Relaxed structures from a DFT study of O on P's site at the In core of the 90° Shockley partial in InP (F-43m)

They can include metastable forms and reference structures, such as a clean host or a free molecule. Learned potentials proposed many of the starting structures, and made any amorphous part.

The defect in the dipole's cell (In288OP287, charge +3), relaxed in r2SCAN:
576
Lattice="20.4103 -20.5032 0.021 22.9027 20.5032 -0.0398 0 0 16.707" pbc="T T T"
P 11.418 -10.681 0.02
P 21.14 -7.262 0.002
P 28.305 -7.25 0
In 8.981 -6.369 0.013
In 23.549 -6.392 -0.001
In 30.706 -6.416 0.023
P 30.784 -3.853 0.007
P 37.704 -3.92 -0.005
P 23.692 -3.833 -0.006
P 8.922 -3.74 0.01
In 3.993 -2.979 0.003
P 3.643 -0.427 0.015
In 14.401 0.552 0.009
P 36.884 2.935 -0.013
P 22.05 2.992 -0.015
P 7.947 3.097 -0.01
P 14.939 3.06 -0.011
In 17.339 3.875 -0.004
In 24.475 3.87 -0.017
In 10.289 4.039 0
P 17.416 6.42 0.004
P 24.593 6.427 -0.009
P 31.878 6.354 0.035
In 34.303 7.233 -0.01
In 12.675 7.305 -0.008
In 19.815 7.274 -0.006
In 27.016 7.272 -0.004
P 12.658 9.832 -0.007
P 19.838 9.827 0.001
P 27.062 9.84 -0.01
In 15.056 10.653 0.035
In 22.235 10.693 -0.012
In 29.483 10.692 0.003
P 22.195 13.254 -0.02
P 29.467 13.275 -0.018
In 17.403 14.037 -0.006
In 24.598 14.107 -0.026
In 8.357 0.587 0.055
In 31.86 3.773 0.109
P 15.015 13.195 0.088
In 33.189 -3.081 0.287
P 33.937 -0.61 0.899
In 11.791 0.585 1.5
P 36.013 -0.625 1.735
P 12.807 -3.805 2.037
P 30.04 -0.492 2.004
P 15.716 -0.401 2.02
In 25.362 0.449 1.99
In 40.877 0.45 2.017
P 11.399 3.055 2.042
P 20.855 16.646 2.049
In 23.24 17.514 2.038
P 22.888 20.064 2.004
P 17.637 -17.506 2.08
In 20.044 -16.646 2.082
P 19.918 -14.093 2.087
P 27.078 -14.016 2.076
In 15.03 -13.28 2.096
In 22.319 -13.234 2.086
P 15.039 -10.697 2.096
P 22.288 -10.68 2.086
P 29.448 -10.636 2.09
In 31.864 -9.87 2.096
In 10.209 -9.794 2.111
In 17.466 -9.834 2.095
In 24.683 -9.808 2.088
P 17.522 -7.263 2.1
P 24.721 -7.256 2.086
P 31.849 -7.339 2.095
P 10.232 -7.194 2.104
In 12.693 -6.408 2.069
In 19.951 -6.407 2.092
In 27.121 -6.41 2.085
P 27.224 -3.855 2.075
P 5.261 -3.806 2.098
P 20.096 -3.845 2.097
In 36.521 -3.137 2.098
In 22.523 -2.967 2.079
In 29.622 -3.033 2.092
In 15.312 -2.935 2.055
P 22.909 -0.423 2.056
In 18.155 0.439 2.056
In 4.85 0.455 2.102
P 4.4 2.986 2.067
P 18.474 2.981 2.08
P 25.689 2.994 2.059
In 35.544 3.711 2.074
In 28.149 3.821 2.069
In 13.784 3.941 2.067
In 20.88 3.856 2.075
In 6.731 3.957 2.062
P 35.507 6.309 2.065
P 20.991 6.411 2.082
P 28.232 6.39 2.077
P 13.834 6.469 2.087
In 30.668 7.226 2.127
In 9.052 7.34 2.063
In 16.243 7.268 2.094
In 23.396 7.282 2.08
P 16.247 9.81 2.115
P 23.437 9.842 2.078
P 30.7 9.813 2.091
In 18.639 10.666 2.091
In 25.848 10.699 2.077
P 18.594 13.218 2.09
P 25.826 13.266 2.066
In 20.98 14.089 2.071
In 28.239 14.128 2.077
In 34.232 -6.525 2.224
In 7.671 -2.896 2.154
P 7.347 -0.345 2.184
P 33.03 2.883 2.246
P 34.171 -3.989 2.41
In 32.347 0.415 2.646
P 12.246 -0.464 3.816
P 39.586 -0.436 4.035
In 28.813 0.428 4.037
In 37.097 0.427 3.981
In 11.587 -2.936 4.131
P 3.575 -0.442 4.121
P 26.421 -0.435 4.129
In 1.155 0.438 4.121
P 14.909 2.982 4.135
P 36.856 2.969 4.142
P 7.865 3.124 4.148
In 39.295 3.836 4.123
In 24.481 3.853 4.15
P 10.256 6.501 4.13
P 24.454 16.65 4.13
In 19.648 17.527 4.124
P 21.232 -17.519 4.172
In 23.619 -16.647 4.178
P 16.279 -14.106 4.179
P 23.506 -14.098 4.177
In 18.698 -13.248 4.175
In 25.887 -13.218 4.182
P 11.42 -10.693 4.191
P 18.679 -10.687 4.178
P 25.852 -10.676 4.179
In 13.839 -9.805 4.184
In 21.092 -9.829 4.176
In 28.245 -9.841 4.181
P 21.141 -7.27 4.177
P 28.249 -7.307 4.179
P 13.879 -7.216 4.189
In 30.664 -6.577 4.189
In 16.322 -6.372 4.18
In 23.546 -6.397 4.174
In 9.018 -6.281 4.197
P 30.642 -4.058 4.165
P 37.714 -3.899 4.198
P 16.428 -3.798 4.192
P 23.681 -3.842 4.168
P 9.048 -3.666 4.202
In 3.949 -2.989 4.172
In 18.9 -2.967 4.178
In 26.089 -2.982 4.162
P 19.255 -0.423 4.189
In 14.639 0.429 4.171
In 21.718 0.44 4.154
P 29.343 2.947 4.18
P 22.054 2.986 4.16
In 17.308 3.844 4.166
In 10.245 3.972 4.157
P 31.872 6.345 4.238
P 17.401 6.396 4.181
P 24.599 6.415 4.16
In 34.305 7.218 4.159
In 12.657 7.305 4.174
In 19.801 7.256 4.171
In 27.021 7.271 4.162
P 12.645 9.838 4.176
P 19.828 9.809 4.175
P 27.071 9.842 4.16
In 15.056 10.625 4.211
In 22.224 10.679 4.167
In 29.493 10.709 4.173
P 22.182 13.237 4.158
P 29.503 13.296 4.156
In 17.401 14.049 4.184
In 24.582 14.091 4.151
In 31.842 3.764 4.329
P 15.032 13.161 4.263
In 8.33 0.616 4.384
In 32.928 -3.115 4.489
P 32.247 -0.628 5.126
In 10.812 0.611 5.649
P 30.166 -0.626 5.946
P 36.135 -0.499 6.129
In 40.826 0.432 6.13
In 29.584 -3.12 6.239
P 22.886 -0.426 6.248
In 25.312 0.461 6.237
P 11.436 3.04 6.185
P 25.663 3.002 6.25
In 20.873 3.843 6.249
In 28.11 3.848 6.24
In 13.818 3.884 6.234
P 13.835 6.428 6.244
P 35.557 6.398 6.25
In 9.059 7.306 6.229
In 23.393 7.263 6.249
In 25.837 10.67 6.249
P 25.799 13.232 6.238
In 20.976 14.094 6.243
In 28.209 14.081 6.237
P 20.842 16.653 6.218
In 23.227 17.518 6.215
P 22.864 20.07 6.161
P 17.605 -17.52 6.256
In 20.017 -16.659 6.259
P 19.904 -14.103 6.267
P 27.08 -14.046 6.276
In 15.072 -13.231 6.272
In 22.307 -13.243 6.267
P 15.055 -10.661 6.272
P 22.279 -10.688 6.268
P 29.452 -10.661 6.264
In 31.858 -9.861 6.288
In 10.212 -9.797 6.278
In 17.48 -9.815 6.264
In 24.674 -9.817 6.267
P 17.528 -7.25 6.26
P 24.708 -7.267 6.266
P 31.849 -7.325 6.298
P 10.23 -7.204 6.274
In 19.954 -6.401 6.262
In 27.11 -6.44 6.273
In 12.661 -6.32 6.278
P 5.197 -3.865 6.252
P 27.19 -3.888 6.263
P 20.095 -3.842 6.257
P 12.728 -3.725 6.29
In 22.521 -2.969 6.255
In 36.516 -3.046 6.271
In 7.595 -2.947 6.261
In 15.233 -2.924 6.299
P 6.964 -0.457 6.263
In 4.604 0.437 6.265
In 18.064 0.437 6.295
P 4.374 2.988 6.251
P 18.459 2.974 6.257
In 35.641 3.837 6.274
In 6.73 3.918 6.253
P 20.986 6.4 6.257
P 28.219 6.408 6.258
In 30.653 7.249 6.303
In 16.234 7.26 6.272
P 16.243 9.803 6.298
P 23.427 9.823 6.252
P 30.695 9.825 6.266
In 18.638 10.654 6.263
P 18.597 13.203 6.262
In 34.243 -6.52 6.366
P 15.579 -0.378 6.391
P 33.218 2.939 6.427
P 34.197 -3.978 6.482
In 33.85 0.464 6.816
P 10.57 -0.429 8.032
P 26.613 -0.423 8.249
In 29.109 0.439 8.185
In 37.374 0.401 8.165
P 37.703 -3.924 8.349
P 8.86 -3.836 8.343
P 16.465 -3.838 8.347
P 23.689 -3.829 8.344
In 3.953 -3.007 8.343
In 26.097 -2.952 8.341
In 11.264 -2.904 8.278
P 39.77 -0.451 8.275
In 1.083 0.429 8.333
In 8.183 0.431 8.285
In 21.71 0.443 8.33
P 36.882 2.932 8.343
P 7.934 2.99 8.3
P 22.042 2.988 8.345
P 29.378 2.978 8.306
P 14.972 3.095 8.348
In 39.296 3.846 8.322
In 10.278 3.934 8.257
In 24.467 3.862 8.339
P 24.585 6.416 8.345
P 10.255 6.465 8.305
In 34.304 7.236 8.342
In 12.658 7.275 8.326
In 19.823 7.28 8.348
In 27.008 7.255 8.35
P 12.65 9.808 8.34
P 27.046 9.818 8.343
In 22.231 10.687 8.34
P 22.179 13.244 8.334
P 29.439 13.23 8.331
In 17.399 14.032 8.347
In 24.581 14.09 8.325
P 24.45 16.648 8.307
In 19.649 17.495 8.317
P 21.219 -17.521 8.351
In 23.604 -16.644 8.352
P 16.283 -14.098 8.361
P 23.513 -14.091 8.357
In 18.7 -13.24 8.357
In 25.891 -13.189 8.351
P 11.417 -10.68 8.371
P 18.677 -10.678 8.355
P 25.876 -10.646 8.355
In 13.835 -9.797 8.361
In 21.089 -9.821 8.354
In 28.282 -9.816 8.359
P 21.138 -7.26 8.352
P 28.308 -7.263 8.36
P 13.883 -7.213 8.352
In 8.947 -6.4 8.358
In 16.33 -6.397 8.352
In 23.546 -6.389 8.352
In 30.706 -6.422 8.375
P 30.786 -3.858 8.361
In 18.917 -2.984 8.351
P 3.505 -0.466 8.366
P 19.283 -0.442 8.351
In 17.361 3.897 8.352
P 17.427 6.437 8.36
P 31.878 6.354 8.388
P 19.835 9.829 8.355
In 15.047 10.641 8.385
In 29.466 10.663 8.356
P 15.011 13.186 8.44
In 31.86 3.773 8.46
In 33.191 -3.083 8.64
In 14.55 0.586 8.573
P 33.941 -0.612 9.252
In 12.015 0.656 9.828
P 36.015 -0.628 10.091
P 12.72 -3.664 10.335
In 25.367 0.45 10.337
P 11.426 3.085 10.349
In 6.753 3.913 10.346
P 17.633 -17.511 10.44
In 20.038 -16.647 10.445
P 19.915 -14.094 10.444
P 27.091 -14.057 10.427
In 15.027 -13.276 10.448
In 22.315 -13.233 10.442
P 15.038 -10.692 10.443
P 22.287 -10.679 10.44
P 29.456 -10.689 10.443
In 31.86 -9.883 10.441
In 17.465 -9.833 10.444
In 24.682 -9.807 10.44
P 31.847 -7.351 10.446
P 17.521 -7.264 10.444
P 24.72 -7.255 10.437
P 10.236 -7.193 10.443
In 19.948 -6.408 10.441
In 27.121 -6.411 10.437
In 12.657 -6.272 10.404
P 27.225 -3.855 10.425
P 5.21 -3.847 10.445
P 20.096 -3.846 10.44
In 22.522 -2.964 10.429
In 29.622 -3.033 10.443
In 15.264 -2.948 10.419
P 7.162 -0.462 10.434
P 30.039 -0.492 10.352
P 22.918 -0.423 10.399
In 4.697 0.437 10.416
In 40.868 0.446 10.395
P 4.401 2.983 10.414
P 18.472 2.98 10.446
P 25.69 2.995 10.413
In 35.543 3.712 10.429
In 28.151 3.822 10.422
In 20.877 3.854 10.439
In 13.795 3.982 10.41
P 35.506 6.311 10.419
P 20.989 6.408 10.438
P 28.233 6.389 10.432
P 13.839 6.502 10.436
In 9.079 7.274 10.406
In 16.25 7.283 10.448
In 23.394 7.275 10.435
P 23.428 9.834 10.432
P 30.703 9.812 10.445
In 18.641 10.671 10.446
In 25.839 10.682 10.43
P 18.592 13.221 10.446
P 25.804 13.245 10.418
In 20.978 14.088 10.427
In 28.216 14.091 10.419
P 20.851 16.645 10.408
In 23.236 17.51 10.399
P 22.878 20.061 10.408
In 10.214 -9.787 10.462
In 36.521 -3.141 10.453
In 7.635 -3.012 10.46
P 15.81 -0.447 10.528
In 18.213 0.431 10.485
In 30.669 7.226 10.481
P 16.248 9.821 10.469
In 34.23 -6.531 10.576
P 33.029 2.884 10.599
P 34.17 -3.995 10.763
In 32.347 0.415 10.996
In 37.093 0.427 12.34
P 39.58 -0.437 12.407
In 28.817 0.43 12.387
P 21.247 -17.519 12.529
In 23.634 -16.647 12.528
P 16.278 -14.107 12.529
P 23.51 -14.1 12.53
In 18.696 -13.248 12.529
In 25.891 -13.225 12.518
P 11.419 -10.688 12.545
P 18.679 -10.688 12.528
P 25.856 -10.682 12.525
In 28.252 -9.853 12.521
In 13.833 -9.79 12.521
In 21.09 -9.829 12.528
P 21.141 -7.27 12.525
P 28.25 -7.318 12.526
P 13.873 -7.194 12.492
In 30.663 -6.581 12.539
In 16.328 -6.388 12.532
In 23.545 -6.395 12.523
In 9.025 -6.301 12.529
P 30.641 -4.061 12.516
P 16.443 -3.823 12.528
P 23.683 -3.84 12.516
P 9.063 -3.687 12.515
In 3.96 -2.998 12.531
In 18.912 -2.978 12.525
In 26.09 -2.979 12.512
In 11.577 -2.829 12.482
P 3.619 -0.442 12.545
P 26.426 -0.432 12.478
P 11.943 -0.281 12.528
In 1.179 0.437 12.515
In 14.52 0.426 12.539
In 21.779 0.441 12.521
In 7.937 0.673 12.502
P 29.346 2.949 12.534
P 14.867 2.986 12.499
P 22.065 2.99 12.519
P 36.854 2.969 12.498
P 7.92 3.152 12.496
In 17.281 3.835 12.52
In 39.293 3.836 12.479
In 10.345 3.895 12.475
In 24.489 3.858 12.506
P 10.267 6.439 12.503
P 17.396 6.391 12.534
P 24.603 6.419 12.517
In 34.305 7.222 12.514
In 12.65 7.313 12.521
In 19.797 7.253 12.525
In 27.024 7.273 12.517
P 12.639 9.842 12.529
P 19.828 9.809 12.529
P 27.072 9.844 12.514
In 22.225 10.679 12.521
In 29.494 10.709 12.523
P 22.184 13.238 12.514
P 29.503 13.296 12.504
In 17.4 14.048 12.54
In 24.585 14.092 12.506
P 24.462 16.653 12.492
In 19.648 17.526 12.484
P 37.713 -3.9 12.555
P 19.343 -0.443 12.574
P 31.873 6.348 12.594
In 15.054 10.625 12.565
P 15.03 13.161 12.618
In 31.843 3.766 12.683
In 32.927 -3.117 12.841
P 32.245 -0.629 13.477
P 30.165 -0.626 14.298
P 36.126 -0.5 14.484
In 40.837 0.437 14.493
P 22.881 20.073 14.54
P 17.614 -17.516 14.609
In 20.029 -16.657 14.613
P 19.906 -14.102 14.619
P 27.091 -14.027 14.618
In 15.071 -13.234 14.618
In 22.308 -13.242 14.619
P 15.055 -10.664 14.606
P 22.279 -10.687 14.619
P 29.455 -10.656 14.613
In 31.86 -9.853 14.645
In 10.215 -9.794 14.635
In 17.482 -9.826 14.616
In 24.674 -9.816 14.611
P 17.535 -7.264 14.61
P 24.707 -7.266 14.614
P 10.238 -7.191 14.626
In 12.689 -6.37 14.605
In 19.961 -6.409 14.614
In 27.109 -6.439 14.617
P 20.108 -3.853 14.605
P 27.188 -3.887 14.613
P 5.253 -3.823 14.615
P 12.783 -3.745 14.584
In 29.583 -3.12 14.59
In 7.676 -2.969 14.563
In 22.532 -2.972 14.608
In 36.513 -3.046 14.625
In 15.301 -2.938 14.642
P 22.924 -0.432 14.615
In 4.779 0.447 14.633
In 18.114 0.442 14.631
In 25.339 0.464 14.598
P 4.419 2.988 14.597
P 18.456 2.981 14.607
P 25.673 3.007 14.605
P 11.425 3.112 14.639
In 20.874 3.849 14.601
In 35.638 3.837 14.628
In 6.754 3.948 14.629
In 13.83 3.949 14.603
In 28.117 3.854 14.595
P 20.989 6.406 14.611
P 28.224 6.415 14.613
P 35.556 6.399 14.603
P 13.837 6.475 14.602
In 9.074 7.312 14.576
In 16.245 7.274 14.624
In 23.397 7.273 14.604
P 23.437 9.835 14.607
P 30.698 9.835 14.62
In 18.644 10.66 14.617
In 25.849 10.688 14.602
P 18.603 13.209 14.618
P 25.823 13.256 14.593
In 20.982 14.099 14.599
In 28.236 14.11 14.586
P 20.852 16.658 14.575
In 23.239 17.523 14.576
P 31.848 -7.32 14.652
In 34.242 -6.517 14.72
P 7.294 -0.41 14.661
P 15.636 -0.392 14.678
In 30.657 7.256 14.658
P 16.248 9.814 14.652
P 34.195 -3.976 14.837
P 33.216 2.939 14.781
In 11.615 0.606 14.944
In 33.844 0.464 15.17
In 29.115 0.438 16.542
In 37.368 0.404 16.514
P 39.761 -0.451 16.622
P 26.622 -0.425 16.614
O 10.411 0.031 16.629
P 21.243 -17.518 16.698
In 23.63 -16.646 16.707
P 16.282 -14.095 16.711
P 23.519 -14.093 16.703
In 18.701 -13.24 16.711
In 25.89 -13.176 16.7
P 18.677 -10.679 16.711
P 25.875 -10.635 16.701
In 13.847 -9.831 16.705
In 21.091 -9.822 16.708
In 28.278 -9.8 16.701
P 13.903 -7.252 16.686
In 16.346 -6.416 16.704
P 16.495 -3.854 16.699
In 11.426 -3.341 16.678
In 18.945 -2.99 16.699
In 26.1 -2.954 16.695
P 19.31 -0.449 16.69
In 1.173 0.438 16.674
In 21.732 0.446 16.682
P 29.38 2.978 16.662
In 39.297 3.85 16.671
P 10.259 6.545 16.684
P 24.487 16.669 16.661
In 19.65 17.497 16.669
